Q: What does r2SCAN give for a (1 0 0)-oriented surface of Mg<sub>2</sub>RhHfTaO<sub>8</sub> (No. 5)?
A: The E<sub>surf</sub> is 0.88 J/m².

Task: estimate the HSE06 result for CuSiAsS (No. 31).
Answer: formation energy per atom -0.38 eV per atom

Q: What does r2SCAN give for LiReO4 (P-1)?
A: The crystallographic density D<sub>x</sub> is 5.27 g/cm3, the decomposition energy (negative if stable) is 10 meV/atom and the cohesive energy (E<sub>coh</sub>) is 5.40 eV per atom.
Measurements on LiReO4 (phase not stated) find a density of 4.61 g/cm³.

Task: estimate the r2SCAN result for Cu<sub>2</sub>NiIn (No. 59).
Answer: net magnetization 0.00 μB/atom

Q: What does HSE06 give for chalcopyrite magnesium silicon arsenide (No. 122)?
A: The net magnetization is 0.00 μB/atom.

Task: estimate the r2SCAN result for SiC (carborundum) (No. 61).
Answer: crystallographic density D<sub>x</sub> 3.20 g/cm3, decomposition energy (negative if stable) 26 meV/atom and cohesive energy (E<sub>coh</sub>) 6.41 eV per atom
Measurements on SiC (phase not stated) find a density of 3.21 g/cm³ (300 K) and a cohesive energy of 283 kcal/mol (heat of vaporization).

Task: estimate the HSE06 result for Na<sub>2</sub>CuSbS<sub>4</sub> (No. 82).
Answer: formation energy per atom -0.68 eV per atom

Task: estimate the HSEsol result for Sr<sub>7</sub>Sn<sub>23</sub>Sb<sub>2</sub>O<sub>32</sub> (No. 1).
Answer: calculated electronic band gap E<sub>g</sub> with SOC included 0.88 eV, crystallographic density D<sub>x</sub> 5.97 g/cm3 and decomposition energy (negative if stable) 138 meV/atom

Q: What does r2SCAN give for Hf<sub>2</sub>RuGe<sub>2</sub> (No. 65)?
A: The net magnetization is 0.00 μB/atom.

Q: What does r2SCAN give for Ba2Ti3O8 (Pmmn)?
A: The crystallographic density D<sub>x</sub> is 5.45 g/cm3, the decomposition energy (negative if stable) is 37 meV/atom and the cohesive energy (E<sub>coh</sub>) is 6.51 eV per atom.
In experiments on Ba2Ti3O8 (phase not stated), the density is 5.91 g/cm³.

Q: What does r2SCAN give for the (201) surface of TlCd2O2(BO3) (Pbam) (remark: may be polar)?
A: The E<sub>surf</sub> is 0.76 J/m².

Q: What does r2SCAN give for a dilute As solute in FeNi3Si4 (R3)?
A: The enthalpy of solution of As is 1.35 eV, the heat of solution of arsenic at its solubility limit is 1.47 eV, the As impurity relaxation volume Ω<sub>rel</sub> is 4.6 Å^3 and the heat of solution at saturation minus that from the element is 0.12 eV.

Task: estimate the r2SCAN+rVV10 result for In23TcAs7Te24Se (Cm).
Answer: crystallographic density D<sub>x</sub> 5.67 g/cm3, decomposition energy (negative if stable) 59 meV/atom, cohesive energy (E<sub>coh</sub>) 3.07 eV per atom and density of states at the Fermi level 0.00 per eV per atom

Q: What does r2SCAN give for Mn<sub>2</sub>FeRh<sub>3</sub>Sb<sub>2</sub> (No. 115)?
A: The cell volume per atom is 14.9 Å³/atom.

Q: What does r2SCAN give for KSc<sub>6</sub>Zr<sub>2</sub>N<sub>9</sub> (No. 65)?
A: The formation energy per atom is -1.82 eV per atom.

Q: What does HSE06 give for Mg<sub>5</sub>Si<sub>3</sub>As<sub>6</sub>Te<sub>2</sub> (No. 217)?
A: The net magnetization is 0.00 μB/atom.

Q: What does r2SCAN give for Be3CdPo4 (I-42m)?
A: The cell volume per atom is 28.2 Å³/atom.

Task: estimate the r2SCAN result for a (1 0 0)-oriented surface of CuHg (No. 129).
Answer: E<sub>surf</sub> 0.62 J/m²

Task: estimate the r2SCAN+rVV10 result for RbInO<sub>2</sub> (No. 122).
Answer: formation energy per atom -1.73 eV per atom

Q: What does r2SCAN give for KScZrTaN4 (R3m)?
A: The bulk modulus K is 166 GPa.

Q: What does r2SCAN give for a (0001)-oriented surface of Al<sub>3</sub>ReO<sub>6</sub> (No. 148)?
A: The E<sub>surf</sub> is 1.75 J/m².

Task: estimate the r2SCAN result for Ba<sub>2</sub>Ta<sub>15</sub>O<sub>32</sub> (No. 148).
Answer: net magnetization 0.00 μB/atom

Q: What does r2SCAN+rVV10 give for alpha-plumbous oxide?
A: The formation energy per atom is -1.27 eV per atom.
In experiments on it, the formation enthalpy is -219 kJ/mol (litharge, 298 K).

Task: estimate the r2SCAN+U result for Na<sub>4</sub>Fe<sub>5</sub>Ge<sub>4</sub>Si<sub>3</sub>O<sub>24</sub> (No. 1).
Answer: rigidity modulus 53 GPa and Young's modulus of elasticity 134 GPa

Task: estimate the r2SCAN+U+rVV10 result for CaMo<sub>3</sub>F<sub>20</sub> (No. 2).
Answer: rigidity modulus 8 GPa and Young's modulus of elasticity 20 GPa

Task: estimate the r2SCAN result for NiSc8In22TcS48 (R3).
Answer: crystallographic density D<sub>x</sub> 4.38 g/cm3, decomposition energy (negative if stable) 56 meV/atom, cohesive energy (E<sub>coh</sub>) 4.03 eV per atom and density of states at the Fermi level 0.00 per eV per atom

Q: What does r2SCAN+rVV10 give for a (0001)-oriented surface of Sr<sub>3</sub>(AsO<sub>4</sub>)<sub>2</sub> (tristrontium diarsenate) (No. 166) (atoms: as cut)?
A: The ionization energy (IE) calculated with a semilocal XC functional is 3.94 eV and the EA (semi-local DFT) is -1.12 eV.

Q: What does r2SCAN give for Ta<sub>4</sub>Ni<sub>2</sub>Rh<sub>3</sub>Ir<sub>7</sub> (No. 115)?
A: The cell volume per atom is 14.3 Å³/atom.

Q: What does r2SCAN+rVV10 give for Li<sub>2</sub>Ga<sub>2</sub>Ge<sub>2</sub>Si<sub>10</sub>Se<sub>2</sub>S (No. 164)?
A: The crystallographic density D<sub>x</sub> is 3.25 g/cm3, the decomposition energy (negative if stable) is 30 meV/atom and the cohesive energy (E<sub>coh</sub>) is 4.25 eV per atom.

Task: estimate the r2SCAN result for Sc<sub>4</sub>Hf<sub>4</sub>SnC<sub>6</sub> (No. 10).
Answer: net magnetization 0.00 μB/atom

Task: estimate the r2SCAN result for NiIrSi<sub>4</sub> (No. 123).
Answer: net magnetization 0.00 μB/atom

Q: What does r2SCAN+rVV10 give for NaC<sub>7</sub>Bi<sub>3</sub> (No. 175)?
A: The formation energy per atom is -0.02 eV per atom.